At the DFT-r2SCAN level, BaFe2H6 (P6/mmm, hexagonal) shows a PDOS(EF) of barium 5d orbitals per eV per atom of Ba of 0.19, a PDOS(EF) of iron 3d orbitals per eV per atom of Fe of 0.50 and a PDOS(EF) of hydrogen 1s orbitals per eV per atom of H of 0.026.
At the r2SCAN+rVV10 level, K3AuBr2 (I4/mmm, tetragonal) shows an E_f of -1.36 eV per atom.
According to r2SCAN shifted to the HSE06 gap + SOC, Ac2GeAt2 (R-3m, rhombohedral) has a n(0) of 3.24, a high-frequency dielectric constant of 10.5, a real part of the complex refractive index at 589 nm of 2.56, a long-wavelength birefringence of 0.577, a birefringence Δn at 589 nm of 0.759 and a direct optical absorption onset E_onset at 1 μm⁻¹ of 0.72 eV.
At the DFT-r2SCAN level, Y8As3Se5 (R-3m) shows a PDOS(EF) of yttrium 4d orbitals per eV per atom of Y of 0.51, a PDOS(EF) of arsenic 4s orbitals per eV per atom of As of 0.004, a PDOS(EF) of arsenic 4p orbitals per eV per atom of As of 0.054 and a PDOS(EF) of selenium 4p orbitals per eV per atom of Se of 0.060.
According to DFT-r2SCAN, LaNiPtZn (R3m, rhombohedral) has a theoretical energy band gap of 0.00 eV.
According to DFT-r2SCAN, Ni8IrPt2 (P-1, triclinic) has an E_f of -0.05 eV per atom.
According to DFT-r2SCAN, MnPt3Sb8 (R-3, rhombohedral) has an average Bader volume of Mn of 13.9 Å3, an average Bader volume of Pt of 22.9 Å3 and an average Bader volume of Sb of 24.5 Å3.
At the DFT-r2SCAN level, BaPuO3 (Pm-3m) shows a density ρ of 8.41 g cm⁻³. As measured, it has a density of 8.52 g/cm³ (cubic).